Calculated properties

| Crystal | Symmetry | System | Method | Remark | Result |
|---|---|---|---|---|---|
| NiAgCu2 | R3m | - | DFT (PBEsol) | - | C$_{12}$ 127.2 GPa; C$_{13}$ 107.2 GPa; C$_{33}$ 266.7 GPa; C$_{44}$ 49.19 GPa; polycrystalline Poisson's ratio ν (Hill average) 0.346; isotropic aggregate V$_P$ 4.951 km s⁻¹ |
| trigonal AlIn$_5$As$_4$Sb$_2$ | P3m1 | indium-site lead (site 2 of 5), substitution level 1/15 | DFT (r2SCAN) | doubtful | substitution energy 1.2 eV |
| Mg3HfAu4 | P4/mmm | (110) surface, 4.6 Å film | DFT (PBEsol) | doubtful | average DOS within approximately ±0.2 eV of the Fermi level 0.718 states/eV per atom |
| tetragonal MoNb$_3$ | P4/mmm | - | DFT (r2SCAN) | - | cell length a 4.604 Å; unit cell dimension c 3.263 Å |
| monoclinic PtRhY | C2/m | rhodium-site silver, substitution level 1/12 | HSE12s | - | average DOS within approximately ±0.4 eV of the Fermi level 0.612 states/eV per atom |
| Bi$_2$Sb$_2$S$_3$Se$_3$ | - | neutral sulfur on the bismuth site (3-fold site) in a sheet, 30-atom supercell | HISS | doubtful | conduction band minimum below the vacuum level 4.9 eV |
| tetragonal AgIr$_2$Mg$_3$ | P4/mmm | - | r2SCAN+rVV10 | - | average DOS within approximately ±0.2 eV of the Fermi level 0.284 states/eV per atom |
| alpha-WNbLiO$_6$ | - | neutral niobium on the tungsten site, 36-atom supercell, elemental reference states | PET-MAD-S 1.6+D3(BJ) (machine-learned potential) | - | E$_f$ 0.4 eV |
| cubic BaSiF$_6$ | Fm$\bar{3}$m | (1 1 0)-oriented surface, 12.1 Å thick film | HSE12+SOC | - | conduction band minimum below the vacuum level 1.9 eV |
| SrNiSi | P213 | (001) surface, 9.4 Å film | DFT (PBEsol) | - | vacuum work function 3.3 eV |
| tetragonal Mo$_8$W | I4/mmm | - | DFT (PBEsol) | - | minimum optical phonon frequency ω$_{min}$ at the Γ point (imaginary modes negative) 126.0 cm-1 |
| orthorhombic Ca$_2$SrTe$_3$ | Immm | (0 1 0)-oriented surface, 12.8 Å thick film | hybrid DFT (HSE06) | - | mean NN distance 3.189 Å; film thickness (nucleus to nucleus) 9.937 Å; min. internuclear distance 3.130 Å |
| orthorhombic Al$_3$Ni$_2$PtCo$_2$ | Cmmm | neutral nickel vacancy, 32-atom supercell, elemental reference states | mBEEF | doubtful: it includes the strain energy of another functional's geometry | E$_f$ 1.0 eV |
| monoclinic Nb$_2$TiZnO$_8$ | P2 | zinc-site indium, substitution level 1/4 | mBEEF | - | total spin magnetic moment of the cell 1 Bohr magnetons; largest local magnetic moment (spin contribution) 0.163 Bohr magnetons |
| monoclinic Cu$_3$Ni$_4$Co | P2/m | - | HSE12 | - | average DOS within approximately ±0.4 eV of the Fermi level 0.223 states/eV per atom; DOS spin polarization near E$_F$ -16.18 %; largest local magnetic moment (spin contribution) 2.179 Bohr magnetons |
| orthorhombic Ga$_2$IrLa$_5$ | Pbam | (1 0 0)-oriented surface, 19.8 Å thick film | r2SCAN+SOC | - | average DOS within approximately ±0.2 eV of the Fermi level 0.957 states/eV per atom |